First-principles data

At the LDA level, Sr2TiNbO6 (space group P4/mmm) (remark: doubtful: it includes the strain energy of another functional's geometry) shows an E_form of -3.63 eV/atom. According to TPSS, La4Si3O12 (space group No. 148) (remark: doubtful: it includes the strain energy of another functional's geometry) has an E_form of -3.18 eV/atom. At the PET-OMat-S (machine-learned potential) level, AuNi (space group No. 166) shows an E_form of 0.17 eV/atom. At the GGA-PBE level, Pb4NiTb (space group No. 63) shows an E_form of -0.09 eV/atom. According to GGA-PBE, Cd2RhW (space group No. 225) has an E_form of 0.74 eV/atom. According to optB88-vdW, Ti3HfSi4 (space group No. 59) (remark: doubtful: it includes the strain energy of another functional's geometry) has an E_form of -0.44 eV/atom. According to GGA-PBE, SnSi3C2Ge2 (space group No. 156) (remark: doubtful: it includes the strain energy of another functional's geometry) has an E_form of 0.48 eV/atom. According to LDA, Ge7C (space group P3m1) (remark: doubtful: it includes the strain energy of another functional's geometry) has an E_form of 0.37 eV/atom. According to r²SCAN, In6Se7 (space group P21/m) (remark: doubtful: it includes the strain energy of another functional's geometry) has an E_form of -0.63 eV/atom. At the GGA-PBE level, Al3Cu2 (space group No. 164) shows an E_form of -0.16 eV/atom. At the MACE-MPA-0 (machine-learned potential) level, MnCdTe2 (space group No. 31) (remark: not the ground state) shows an E_form of -0.32 eV/atom. At the PBE+U level, MnMgSiO4 (space group No. 62) shows an E_form of -2.92 eV/atom. According to GGA-PBE, InPS4 (space group No. 82) has an E_form of -0.38 eV/atom. According to GGA-PBEsol, Na4VSiF12 (space group R-3m) has an E_form of -2.89 eV/atom. According to GGA-PBEsol, Al2PAs (space group No. 160) has an E_form of -0.50 eV/atom. At the r²SCAN level, LuYSi2O7 (space group No. 5) (remark: doubtful: it includes the strain energy of another functional's geometry) shows an E_form of -3.58 eV/atom. At the SCAN level, InLi3Se2 (space group Cmme) (remark: doubtful: it includes the strain energy of another functional's geometry) shows an E_form of -0.77 eV/atom. At the GGA-PBE level, VTaLi2O6 (space group No. 148) (remark: doubtful: it includes the strain energy of another functional's geometry) shows an E_form of -2.47 eV/atom. According to PW91, InScN2 (space group No. 2) (remark: doubtful: it includes the strain energy of another functional's geometry) has an E_form of -0.80 eV/atom. According to PBE+U, Eu2Ni2Tl (space group P4/mbm) has an E_form of -0.13 eV/atom. At the LDA level, PbV3 (space group No. 194) (remark: doubtful: it includes the strain energy of another functional's geometry) shows an E_form of 0.19 eV/atom. According to PBE+U, SnMn3P4O16 (space group No. 6) has an E_form of -2.46 eV/atom. At the GGA-PBE level, Pd4GeSi3 (space group No. 6) shows an E_form of -0.50 eV/atom. At the RPBE level, PbSi2N4 (space group No. 11) (remark: doubtful: it includes the strain energy of another functional's geometry) shows an E_form of -0.07 eV/atom.